Computed values

Task: estimate the harmonic transition-state theory on r2SCAN+rVV10//rev-vdW-DF2 result for the reaction Al(CH3)F2* → AlF2* + CH3* on Mo(110) (remark: the same calculation in rev-vdW-DF2 missed its lab check on barriers; no saddle, as the path falls straight to the products).
Answer: log10 of the forward rate constant in s⁻¹ at 200 °C 10.2, log10 of the forward rate constant in s⁻¹ at 300 °C 10.4, log10 of the forward rate constant in s⁻¹ at 400 °C 10.6 and log₁₀(k_−1/s⁻¹), reverse step, per site with θ = 1 for each reacting adsorbate, T = 300 °C 7.9

Task: estimate the harmonic transition-state theory on RPBE//rev-vdW-DF2 result for the reaction Ir(EtCp)(CO)2* → Ir(CO)2* + (EtCp)* on Ir(111) precovered with 5.6 CO per nm² (1.61 nm² cell) (remark: may be too fast, as any rise to the separated fragments isn't counted; the reactant is unbound in this method, so this means little).
Answer: log10 of the forward rate constant in s⁻¹ at 200 °C 6.5, log10 of the forward rate constant in s⁻¹ at 300 °C 7.7 and log10 of the forward rate constant in s⁻¹ at 400 °C 8.6

Q: What does harmonic transition-state theory on RPBE//rev-vdW-DF2 give for the reaction RhCp(CO)2* + O* → Rh(CO)2* + cyclo[CH(O)CHCHCHCH]* on Rh(100) (remark: an adsorbate's ring lies on the surface, and has nearly left its metal; the path's real top is probably higher; only an estimate, as no saddle converged)?
A: The log10(kf/s⁻¹) at 200 °C, per site at unit coverages is 0.4, the log10(kf/s⁻¹) at 300 °C, per site at unit coverages is 2.4 and the log10(kf/s⁻¹) at 400 °C, per site at unit coverages is 3.9.

Task: estimate the harmonic transition-state theory on optB88-vdW//rev-vdW-DF2 result for the reaction Ru(CH2CHCHCH2)(CO)3* → Ru(CO)3* + CH2CHCHCH2* on Ru(0001) precovered with 10.1 H per nm² (1.59 nm² cell) (remark: the same calculation in rev-vdW-DF2 missed its lab check on clean surfaces' barriers; a ligand is bound by another atom than usual; the barrier may be too high, as the path starts above the reactants' lowest state; the search may have missed a lower arrangement of the layer; no saddle was found on the path; may be too fast, as any rise to the separated fragments isn't counted).
Answer: log10 of the forward rate constant in s⁻¹ at 200 °C 6.2, log10 of the forward rate constant in s⁻¹ at 300 °C 7.7 and log10 of the forward rate constant in s⁻¹ at 400 °C 8.8

Task: estimate the harmonic transition-state theory on r2SCAN+rVV10//rev-vdW-DF2 result for SiH3CH3(a) → SiH2CH3(a) + H(a) on Si-terminated CoSi2(111) predosed to a coverage of 5.4 Co atoms/nm² (periodic surface cell of 1.12 square nanometres) (remark: the same calculation in rev-vdW-DF2 missed its lab check on clean surfaces' barriers; may include the slab's own magnetism; an adsorbed state may be short-lived; it may split as it lands; the saddle has no imaginary mode on a rigid slab).
Answer: log10 of the forward rate constant in s⁻¹ at 200 °C 13.0, log10 of the forward rate constant in s⁻¹ at 300 °C 13.1 and log10 of the forward rate constant in s⁻¹ at 400 °C 13.0

Task: estimate the harmonic transition-state theory on RPBE//rev-vdW-DF2 result for the surface dissociation step CH3CCHC(CH3)O* + * → CH3C(O)CHCCH2* + H* on Al/Ru-terminated RuAl(110).
Answer: log10 of the forward rate constant in s⁻¹ at 200 °C 10.8, log10 of the forward rate constant in s⁻¹ at 300 °C 11.1, log10 of the forward rate constant in s⁻¹ at 400 °C 11.4 and log₁₀(k_−1/s⁻¹), reverse step, per site with θ = 1 for each reacting adsorbate, T = 300 °C 7.7

Q: What does harmonic transition-state theory on r2SCAN+rVV10//rev-vdW-DF2 give for the reaction AlCl3F* → AlCl3* + F* on Al-terminated D023-ZrAl3(110) (remark: the same calculation in rev-vdW-DF2 missed its lab check on barriers)?
A: The log10 of the forward rate constant in s⁻¹ at 200 °C is 10.8, the log10 of the forward rate constant in s⁻¹ at 300 °C is 11.2, the log10 of the forward rate constant in s⁻¹ at 400 °C is 11.4 and the log₁₀(k_−1/s⁻¹), reverse step, per site with θ = 1 for each reacting adsorbate, T = 300 °C is 9.0.

Q: What does harmonic transition-state theory on rev-vdW-DF2 give for cleavage of MoO2Br2* into MoO2Br* + Br* on a Mo3Si(110) slab terminated by Si and pre-covered by 3.7 N(CH3)2 per nm² (periodic surface cell of 1.35 square nanometres) (remark: this method missed its lab check on clean surfaces' barriers; the layer rearranges into a higher form than its reference, and a lower one may exist; the barrier may be too high, as the path starts above the reactants' lowest state; the search may have missed a lower arrangement of the layer; may be too fast, as any rise to the separated fragments isn't counted)?
A: The log10 of the forward rate constant in s⁻¹ at 200 °C is 3.6, the log10 of the forward rate constant in s⁻¹ at 300 °C is 5.2 and the log10 of the forward rate constant in s⁻¹ at 400 °C is 6.3.

Q: What does harmonic transition-state theory on optB88-vdW//rev-vdW-DF2 give for the reaction Al(CH3)2Cl* → Al(CH3)2* + Cl* on Al-terminated Al3Ti(110) precovered with 3.6 N(CH3)2 per nm² (1.4 nm² cell) (remark: the same calculation in rev-vdW-DF2 missed its lab check on clean surfaces' barriers; an adsorbed state may be short-lived; the layer rearranges into a higher form than its reference, and a lower one may exist; may be too fast, as any rise to the separated fragments isn't counted)?
A: The log10 of the forward rate constant in s⁻¹ at 200 °C is 6.4, the log10 of the forward rate constant in s⁻¹ at 300 °C is 7.1 and the log10 of the forward rate constant in s⁻¹ at 400 °C is 7.6.

Q: What does harmonic transition-state theory on rev-vdW-DF2 give for Si2H6 decomposition (Si2H6* → 2 SiH3*) on Si-terminated tetragonal MoSi2(112) predosed with 16.9 F per nm² (periodic surface cell of 1.24 square nanometres) (remark: this method missed its lab check on clean surfaces' barriers; the surface itself rearranges; the layer has a lower arrangement that the search missed; the layer rearranges into a higher form than its reference, and a lower one may exist; may include a further rebuilding of the surface; only an estimate, as no saddle converged)?
A: The log10 of the forward rate constant in s⁻¹ at 200 °C is -28.6, the log10 of the forward rate constant in s⁻¹ at 300 °C is -21.4 and the log10 of the forward rate constant in s⁻¹ at 400 °C is -16.3.

Task: estimate the harmonic transition-state theory on optB88-vdW//rev-vdW-DF2 result for the reaction HfCp2Cl2* + H* → HfCp2Cl* + HCl* on Hf/N-terminated HfN(100) (remark: the same calculation in rev-vdW-DF2 missed its lab check on barriers; only an estimate, as no saddle converged; a reactant or product has no intact minimum).
Answer: log10(kf/s⁻¹) at 200 °C, per site at unit coverages -13.1, log10(kf/s⁻¹) at 300 °C, per site at unit coverages -8.7 and log10(kf/s⁻¹) at 400 °C, per site at unit coverages -5.6

Q: What does harmonic transition-state theory on optB88-vdW//rev-vdW-DF2 give for H atom transfer from adsorbed AlHCl to the Al-terminated NiAl(100) surface, leaving AlCl* (remark: the same calculation in rev-vdW-DF2 missed its lab check on barriers)?
A: The log10 of the forward rate constant in s⁻¹ at 200 °C is 9.7, the log10 of the forward rate constant in s⁻¹ at 300 °C is 10.3, the log10 of the forward rate constant in s⁻¹ at 400 °C is 10.7 and the log₁₀(k_−1/s⁻¹), reverse step, per site with θ = 1 for each reacting adsorbate, T = 300 °C is 7.2.

Q: What does harmonic transition-state theory on rev-vdW-DF2 give for the reaction HfI4* + SiCl3* → HfI3* + SiCl3I* on Si-terminated HfSi(210) (axes b < c < a) (remark: this method missed its lab check on barriers; close to its periodic image, so may depend on the cell's size; the barrier may be too low, as DFT didn't follow the whole path; a much lower path may exist)?
A: The log10(kf/s⁻¹) at 200 °C, per site at unit coverages is -5.5, the log10(kf/s⁻¹) at 300 °C, per site at unit coverages is -2.3 and the log10(kf/s⁻¹) at 400 °C, per site at unit coverages is -0.1.